DFT results

## the fifth intermediate in the aqueous cleavage of the Si-N bond of SiH(NH2)2-NHSiH3 (a cluster model of hydrogen-rich nitride or polysilazane) by acid hydrolysis with H3O⁺, 3 further explicit waters, etchant at 1 mol/L, associative path; at this point: adduct
B3LYP-D4/C-PCM results
length of the Si–N bond to the leaving group: 2.006 Å

## gas-phase electron-impact dissociative ionization CrS + e⁻ → Cr⁺ + S + 2e⁻
PBE0-D3(BJ)//ωB97X-D3(BJ) results
remark: not checked against measurements
0 K thermochemical limit for the reaction: 10.15 eV

## vitreous ZrO2, reaction Zr-O + H2 → Zr-H + H-O of one molecule with one Zr-O bond, attack at the Zr of one ZrO7 unit, 2.02 Å bond taken as typical, leaving O shared by 3 Zr at 107° and 145° to this bond
r2SCAN+rVV10 results
remark: this method missed its lab check on reaction energies; a learned potential made the glass; other bonds change too; the search is unsure in glasses with a metal; the attacked bond doesn't fully break
Gibbs free energy of reaction at 25 °C with each gas at 1 bar: 1.79 eV
Gibbs free energy of reaction at 400 °C with each gas at 1 bar: 2.31 eV
Gibbs free energy of reaction at 900 °C with each gas at 1 bar: 3.00 eV

## cubic rocksalt (B1) AlN with calcium and zirconium substituting 12.5% and 12.5% of the cations, respectively, 0 GPa, Al36Ca6Zr6N48 quasirandom supercell, single configuration
HSE06 on r2SCAN+rVV10 geometries results
remark: not checked against measurements
valence band offset relative to the wurtzite phase (anion-aligned): -0.08 eV
E_CBM − E_CBM(wurtzite), aligned at the anions: -0.11 eV

## lutetium and niobium co-doped ZrO2, monoclinic P21/c polymorph, 3.12% and 3.12% of cation sites respectively, 0 GPa, Zr30LuNbO64 quasirandom supercell, single configuration
r2SCAN meta-GGA results
remark: not checked against measurements
orientationally averaged ε∞: 4.88

## dissociation of Ag(NH3)⁺ into Ag and NH3⁺ in the gas phase
ωB97M-V//ωB97X-D3(BJ) results
remark: not checked against measurements
dissociation energy at 0 K: 4.70 eV

## CF4 on hydroxylated anatase TiO2(001) with 4.7 terminal OH per nm², molecularly adsorbed at 0.78 per nm²
r2SCAN+rVV10 results
remark: the real surface's reconstruction is left out
Bader charge on the adsorbate (net, positive for electron loss): -0.02 e
adsorption-induced vacuum level shift: -0.06 eV

## cyclo[CH2CH2CH2CH2CH2] adsorbed on Si-terminated NbSi2(10-12)
detailed balance with unit sticking on r2SCAN+rVV10//rev-vdW-DF2 results
remark: the same calculation in rev-vdW-DF2 missed its lab check on binding energies
log10(k_des/s⁻¹) at 200 °C: 11.5
log10(k_des/s⁻¹) at 300 °C: 12.1
log10(k_des/s⁻¹) at 400 °C: 12.6

## amorphous AlF3, ligand transfer F* + SiCl2(CH3)2 → Cl* + SiFCl(CH3)2, which hands Cl to a top Al atom (originally bonded to 5 F), 1.39 nm² cell
r2SCAN+rVV10 results
remark: one site of one small amorphous model
r(Cl-Al) at the TS, bond formed: 2.26 Å
r(Si-F) at the TS, bond formed: 1.90 Å
Si-Cl separation at the saddle point (bond broken in the reaction): 2.46 Å
F-Al separation at the saddle point (bond broken in the reaction): 1.80 Å
lower limit of the imaginary vibrational frequency at the transition state: 87 cm⁻¹

## monoclinic hafnium oxide, hafnium-site arsenic, spin magnetic moments of 0 and 1 μB in charge states +1 and 0, respectively
DD-r2SCAN results
remark: one charge is never the lowest (negative U); from an extrapolated curve; such barriers missed their lab check, and real ones can be far lower
classical electron-capture energy barrier from the crossing of the configuration-coordinate curves, initial charge +1: 0.23 eV

## EI fragmentation Sc(OH)3 + e⁻ → [OH]⁺ + Sc(OH)2 + 2e⁻ (gas phase)
ωB97M-V//ωB97X-D3(BJ) results
remark: not checked against measurements
0 K thermochemical limit for the reaction: 18.40 eV

## Si(OEt)4 adsorbed on α-quartz SiO2(0001) with 9.7 geminal silanols per nm², molecularly adsorbed at 0.70 per nm²
r2SCAN+rVV10 results
remark: this method missed its lab check
adsorption energy E_ads (negative = exothermic): -0.89 eV

## reaction Si(OH)3-OZr(OH)3 + H2O assisted by H3PO4 (aqueous Si–O cleavage, Zr silicate cluster model), with 3 extra explicit water molecules and 1 M etchant, via an associative route
PBE0-D3(BJ)/SMD//B3LYP-D4 results
remark: this method missed its lab check; includes the metal's uptake of water; the metal may hold too few waters; forms with a further bridge, which can be much lower, were left out
ΔGRC relative to isolated reactants (T = 25 °C): -55.5 kJ/mol
first transition-state free energy referenced to the reactants at infinite separation (silicon–oxygen bond formation, 25 °C): 26.0 kJ/mol
free energy of intermediate 1 (adduct) at 25 °C with respect to the separated reactants: 16.1 kJ/mol
Gibbs free energy change from the separated reactants to the second intermediate, an adduct, at 25 °C: 15.9 kJ/mol
G_rel of the 3rd TS (Si-O bond-breaking step, T = 25 °C, zero at isolated reactants): 33.2 kJ/mol
Gibbs free energy of the product complex relative to the separated reactants at 25 °C: -58.9 kJ/mol

## a-InGaZnO4 at a low density of 4.75 g/cm³, O atom (bonded to 1 In, 1 Ga and 1 Zn; 3.79 Å from the defect) at interstitial H (charge -1; as a hydroxyl; nearest metals In at 2.6 Å, Zn at 2.7 Å, In at 2.7 Å, Ga at 3.0 Å and Ga at 3.1 Å)
HSE06 on r2SCAN geometries results
remark: such values missed their lab check; a learned potential made the glass; metals trap two of the electrons, and in HSE06 such forms are almost never as stable as charge +1
¹⁷O C_Q: 5.21 MHz

## bare W(110) slab, reaction MoCp2H2 → MoH(C5H5)2* + H* (MoCp2H2 = bis(cyclopentadienyl)dihydridomolybdenum) at a full inhibitor layer of acetic acid (bound by AcOH → C2H3O2* + ½ H2; 7.4 per nm²), less one molecule per cell,, in-plane cell area 1.48 nm²
rev-vdW-DF2//r2SCAN+rVV10 results
remark: not checked against measurements; from a constrained structure, not a true saddle; its electronic state is in doubt; the inhibitors move aside, over an unknown barrier
saddle-point energy relative to the isolated reactants: 3.11 eV
activation energy from the adsorbed state: 3.48 eV
ΔE‡ shift of the TS level by the inhibitor (inhibited − uninhibited, best site on each): 7.59 eV

## a Ge dangling bond (backed by two Ge and one Si) near the interface of SiO2 on relaxed Si0.25Ge0.75(001), 0.5 Å into the Si0.25Ge0.75 from interface 2, total charge 0, reaction: Ge• + H2 → Ge-H + H
r2SCAN meta-GGA results
remark: one path at one site in one model; the released atom ends up bonded, not free; more than one step, with one saddle converged; only H's modes are counted; the same calculation in HSE06 missed its lab check
ZPE correction to Ea,fwd with ordinary hydrogen (protium): -0.092 eV
zero-point correction to the forward migration or reaction barrier for ²H: -0.065 eV
zero-point contribution to the barrier of the back reaction with hydrogen: -0.192 eV
ΔZPE of the reverse barrier with deuterium: -0.136 eV
ZPE correction to the reaction energy (H): 0.100 eV
ΔE_ZPE (reaction, D): 0.070 eV

## SiH2F(a) → SiHF(a) + H(a) on the (110) face of CsCl-prototype RuSi terminated by both Ru and Si
harmonic transition-state theory on optB88-vdW//rev-vdW-DF2 results
remark: the same calculation in rev-vdW-DF2 missed its lab check on barriers
log10 of the forward rate coefficient in s⁻¹ at 200 °C: 8.1
log10 of the forward rate coefficient in s⁻¹ at 300 °C: 9.1
log10 of the forward rate coefficient in s⁻¹ at 400 °C: 9.8
log10 of the reverse rate constant in s⁻¹ at 300 °C, per site at unit coverages: 10.5

## neutral Si atom interacting with a neutral Ga atom in vacuum, unrestricted formalism, lowest electronic state obtained
scalar-relativistic r2SCAN results
twice the total spin projection (2S_z) at 1.8 Å: 1
twice the total spin projection (2S_z) at 2 Å: 3
twice the total spin projection (2S_z) at 2.2 Å: 3

## Si(CH3)3(OC(CF3)(CHC(CF3)(O))) on Ir(111)
detailed balance with unit sticking on rev-vdW-DF2 results
remark: this method missed its lab check on binding energies
log10(k_des/s⁻¹) at 200 °C: -1.1
log10(k_des/s⁻¹) at 300 °C: 2.8
log10(k_des/s⁻¹) at 400 °C: 5.4

## amorphous oxide of Ga and Zn in the atomic ratio 1:5, O atom (of a hydroxyl; neighbours Zn at 1.92 Å (which has 4 O), Zn at 2.07 Å (4 O), Zn at 2.09 Å (4 O); H at 0.997 Å; 1.0 Å from the defect) at interstitial H (charge +1; as a hydroxyl; nearest metals Zn at 2.3 Å, Zn at 2.4 Å, Zn at 2.5 Å, Zn at 2.7 Å and Zn at 3.0 Å)
r2SCAN meta-GGA results
remark: such values missed their lab check; a learned potential made the glass
¹⁷O C_Q: -4.33 MHz
quadrupolar asymmetry: 0.76

## a shorted capacitor of tetragonal (P4mm) KNbO3 (001) between TiC(001) electrodes, 17 cation planes thick, ending in NbO2, rock-salt TiC strained to fit the film, abrupt single-domain model
TASK on r2SCAN+rVV10 geometries results
remark: the same calculation in r2SCAN+rVV10 missed its lab check; the electrode is strained by up to 8.1%; sensitive to the k-mesh; carriers spilled into the film in r2SCAN+rVV10, so barriers and fields reflect a pinned band edge, not the interface; includes any change in the interface's bonding
Φn(P away from electrode) − Φn(P toward electrode): 0.38 eV

## hydrolysis of the Si-Si bond in Si(OH)2F-SiH3 (a cluster model of silicon) in aqueous solution, microsolvated by 3 additional waters, in pure water, associative channel
r2SCAN-D4/SMD//B3LYP-D4 results
remark: this method missed its lab check; the change with temperature is unreliable
common logarithm of the transition-state theory (TST) rate per bond per second in pure water at 80 °C: 0.2
common logarithm of the transition-state theory (TST) rate per bond per second in pure water at 160 °C: 1.0

## an isolated pair of neutral Rb and Nb atoms, lowest electronic state found
scalar-relativistic r2SCAN results
highest occupied orbital eigenvalue εH at 0.7 Å: -4.52 eV
highest occupied orbital eigenvalue εH at 0.8 Å: -4.25 eV
highest occupied orbital eigenvalue εH at 0.9 Å: -4.26 eV
highest occupied orbital eigenvalue εH at 1 Å: -4.61 eV
highest occupied orbital eigenvalue εH at 1.1 Å: -4.10 eV
highest occupied orbital eigenvalue εH at 1.2 Å: -3.81 eV

## rutile GeO2 (space group P42/mnm), Y on Ge's site, in its lowest form at each charge
DD-r2SCAN results
remark: not checked against measurements
Ω_rel for q = -1 with EF at the valence-band maximum: 16.4 Å3
charge-state -1 relaxation volume, Fermi level pinned to the conduction band edge: 8.0 Å3
gradient of formation energy against tensile biaxial strain, (001) plane, charge -1, p-type limit (EF at VBM): -298 meV/%
dE_f/dε (uniaxial stress ∥ [100], tensile ε > 0, q = -1, EF = E_VBM): -78 meV/%

## water attack on cluster-modeled SiO2 (Si(OSiH3)(OH)F-OSiH3) with Si-O bond rupture in aqueous solution, microsolvated by 3 additional waters, in pure water, associative channel
PBE0-D3(BJ)/SMD//B3LYP-D4 results
remark: this method missed its lab check; the change with temperature is unreliable
common logarithm of the transition-state theory (TST) rate per bond per second in pure water at 80 °C: 3.1
common logarithm of the transition-state theory (TST) rate per bond per second in pure water at 160 °C: 3.3

## the aqueous cleavage of the Ta-O bond of TaO(OH)2-OTaO(OH)2 (a cluster model of Ta2O5) by F⁻, 3 further explicit waters, etchant at 1 mol/L, an alternative to the lowest path found, a path on which the metal first binds the new group
ωB97M-V/C-PCM//B3LYP-D4 results
remark: this method missed its lab check; the metal has fewer neighbors than in many solids, so may react far more easily than its film; the metal may hold too few waters; ωB97M-V's barriers on metals are below measured ones; forms with a further bridge, which can be much lower, were left out
ΔG‡(25 °C, largest rise from reactants or any earlier minimum): 71.1 kJ/mol

## amorphous oxide with a metal composition of In:Ga:Zn = 3:1:1, In atom (bonded to 5 O; 3.83 Å from the defect) at an O vacancy holding one H (charge +1; as H on metal; the missing O was bonded to 1 In and 3 Zn; nearest metals In at 2.0 Å, Zn at 2.1 Å, Zn at 2.2 Å, Zn at 2.7 Å and Zn at 3.2 Å)
HSE06 on r2SCAN geometries results
remark: such values missed their lab check, which had only other elements; a learned potential made the glass
quadrupole coupling constant C_Q of ¹¹⁵In: 222 MHz

## SO2 adsorbed on the (0001) face of β-Si3N4 carrying 6.0 × 10¹⁴ cm⁻² NH2 and 6.0 × 10¹⁴ cm⁻² NH, molecularly adsorbed at 0.67 per nm²
r2SCAN+rVV10 results
substrate deformation energy E_def,sub: 0.23 eV
distortion energy of the adsorbate, E_dist,ads: 0.04 eV
E_int between the deformed adsorbate and surface: -0.95 eV
adsorption energy contribution from nonlocal vdW correlation: -0.16 eV
change in zero-point energy upon adsorption: 0.04 eV
highest-frequency harmonic mode of the adsorbate: 1278 cm⁻¹

## bare Mo(110), C atom (bonded to 2 H, C and S) of intact adsorbed HexSH, coverage 0.89 per nm²
RPBE ΔSCF on r2SCAN+rVV10 geometries results
remark: its lab check passed, but had no case like this; at best metastable, as a reacted form is lower
BE(C 1s) relative to the Fermi edge with single-line experimental calibration: 285.14 eV

## neutral Fe atom interacting with a neutral Cu atom in vacuum, collision treated classically, repulsive wall only, lowest state found, as a function of relative translational energy
scalar-relativistic r2SCAN results
remark: not checked against measurements
σm at 100 eV: 3.26 Å²
σm at 300 eV: 2.01 Å²
σm at 1000 eV: 1.07 Å²
σm at 3000 eV: 0.566 Å²

## the gas-phase dissociative electron attachment e⁻ + WH2F4 → WH2F3⁻ + F
r2SCAN-D4//ωB97X-D3(BJ) results
remark: not checked against measurements; a ground state's spin is unsure
0 K thermochemical limit for the reaction: 3.08 eV

## monoclinic (P21/c) HfO2 with Y on 6.25% of the cation sites and Ta on 6.25% of the cation sites, clamped to the polar phase's (001) plane at +2% biaxial strain, in its own lowest orientation, one quasi-random Hf28Y2Ta2O64 cell
r2SCAN+rVV10 results
calculated density: 9.829 g/cm³
effective polar phonon frequency: 340 cm⁻¹